| Crystal | Symmetry | Case | Theory | Remark | Result |
|---|---|---|---|---|---|
| OH-covered monoclinic HfO<sub>2</sub>(-111) (2.3 terminal OH nm⁻², 2.3 bridging OH nm⁻²) | - | band of the Mo-O stretch of O bonded to Hf and Mo (one mode per cell) at the reacting site after the step O-MoO2Cl* + H2O → O-MoO2(OH)* + HCl (earlier: MoO2Cl2 binds at O-H and loses Cl as HCl), A<sub>cell</sub> = 1.3 nm² | DFT-PBEsol | such values missed their lab check in r2SCAN+rVV10; the product may have lower forms | harmonic vibrational frequency 809 cm⁻¹ |
| elementary step N<sub>2</sub>H<sub>4</sub>* → NH<sub>2</sub>NH* + H* on Rh(111) precovered with 1.9 cyclopentadienyl groups per nm² | - | lateral cell area: 1.57 nm² | optB88-vdW//rev-vdW-DF2 | not checked against measurements | reaction energy at infinite separation of the adsorbed species -0.30 eV |
| amorphous In-Ga-Zn oxide (In:Ga:Zn = 3:1:2) | - | H atom (of a hydroxyl; nearest O at 0.993 and 1.72 Å; its O has Zn at 1.92 Å (which has 4 O), In at 2.18 Å (7 O), In at 2.57 Å (6 O)) at an O vacancy holding two H (charge +2; as one H on metal and a hydroxyl; the missing O was bonded to 1 In and 2 Zn; nearest metals Zn at 1.9 Å, Zn at 2.0 Å, In at 2.1 Å, In at 3.3 Å and Ga at 3.4 Å) | DFT-r2SCAN | such values missed their lab check, which had only other elements; a learned potential made the glass | electric quadrupole coupling constant C_Q of the ²H nucleus 0.207 MHz; electric-field-gradient (EFG) asymmetry η 0.08 |
| COOH* dissociation into CO* + OH* on the silicon-terminated (210) surface of HfSi (b < c < a setting) | - | - | RPBE//rev-vdW-DF2 | - | energy barrier for the surface reaction from the adsorbed initial state 0.23 eV |
| Se-for-anion substituted Pca21 HfO<sub>2</sub>, 6.25% of the anion sites | - | fully relaxed Hf<sub>32</sub>O<sub>60</sub>Se<sub>4</sub> supercell, single-domain, x_1 along the long axis and x_3 along P, with P referenced to fluorite | DFT-PBEsol | not checked against measurements | elastic tensor component C<sub>44</sub> 68 GPa; elastic tensor component C<sub>55</sub> 81 GPa; elastic tensor component C<sub>66</sub> 100 GPa |
| 4H-carborundum | - | B–Cl complex (BC–ClC), 4H polytype, charge +1, spin 1/2, on the hexagonal site of C and the quasi-cubic site of C, about Cs symmetry, nucleus: Si with 4 C at 1.88 to 1.91 Å and 1 Si at 2.62 Å, 2.62 Å from the atom with the most spin, mean of 2 alike | r2SCAN on HSE06 geometries | - | atomic spin population (Voronoi partitioning) 0.052 electrons |
| iridium(IV) oxide | No. 136 | Cr interstitial defect (Cr<sub>i</sub>) | PBEsol on r2SCAN geometries | not checked against measurements | dissolution energy of Cr, referenced to bulk Cr 1.28 eV |
| amorphous-phase Al<sub>3</sub>O<sub>3</sub>N | - | one Ne atom, at one cell's bottleneck, in a ring of 5 Al, 1 N and 4 O atoms, centred 1.8 Å from the nearest atom of the undisturbed glass, closest contact Ne to O 2.22 Å, at the transition state | r2SCAN+rVV10 | a learned potential made the glass; bonds of the glass change | Bader charge on Ne -0.08 e; maximum atomic displacement of the glass 1.56 angstrom; glass strain energy 0.98 eV; locked-in strain energy following removal of the guest species 0.59 eV |
| reaction Ru(cod)(CO)3* → Ru(cod)(CO)2* + CO* on Ru(0001) precovered with 10.1 H per nm² | - | 1.59 nm² cell, cod: 1,5-cyclooctadiene | r2SCAN+rVV10//rev-vdW-DF2 | the same calculation in rev-vdW-DF2 missed its lab check on clean surfaces' barriers; a bond is so stretched that an adsorbate may be little more than its pieces; a ligand is bound by another atom than usual; the search may have missed a lower arrangement of the layer | energy barrier for the surface reaction from the adsorbed initial state 0.07 eV |
| zinc-blende ZnSe | F-43m | P on Se's site, in its lowest form at each charge | HSEsol | not checked against measurements | lowest principal elastic dipole moment at charge 0 (positive sign: defect expands the lattice) -4.7 eV; median of the three elastic dipole tensor eigenvalues for the defect with charge 0 (positive when the crystal tends to expand) -0.2 eV; largest principal value of the elastic dipole tensor in charge state 0 (positive for lattice expansion) -0.2 eV |
| luzonite Ga<sub>0.75</sub>Al<sub>0.25</sub>As | - | Rh replacing Ga (RhGa), ordered phase of the alloy | DD-RSH-CAM | - | d<sub>min</sub>(Rh–As), q = -1 2.45 angstrom; off-center distance of the Rh dopant, charge state -1 0.01 angstrom; d<sub>min</sub>(Rh–As), q = -2 2.41 angstrom; off-center distance of the Rh dopant, charge state -2 0.23 angstrom |
| β-gallium sesquioxide | No. 12 | Fe–S complex (FeGa–SO), charge +2, spin 5/2, on the O site with 3 Ga at a mean 1.91 Å and the Ga site with 6 O at a mean 2.00 Å, about C1 symmetry, nucleus: S with 1 O at 1.67 Å, 2 Ga at 2.25 to 2.37 Å and 1 Fe at 2.63 Å, part of the defect, 2.63 Å from the atom with the most spin | PBEsol on HSE06 geometries | - | e²Qq/h of ³³S -51.8 MHz; atomic spin population (Voronoi partitioning) 0.086 electrons |